Calculated properties

Calculations on F incorporated on the O sublattice next to Al incorporated on the Hf sublattice in ordered Hf0.5Zr0.5O2 (Pc) (polar orthorhombic phase, Hf and Zr in alternate (001) planes, charge -2, on the O site with 2 Hf at 2.04 to 2.13 Å and 1 Zr at 2.17 Å, atom: Hf with 6 O at 2.01 to 2.25 Å and 1 F at 2.37 Å, 2.4 Å from the defect) with r2SCAN ΔSCF (remark: such values missed their lab check, which had only other elements; the frozen core may make Hf's shifts 10 to 20% too large) yield a Hf 4f initial-state CLS vs. defect-free bulk of -0.01 eV.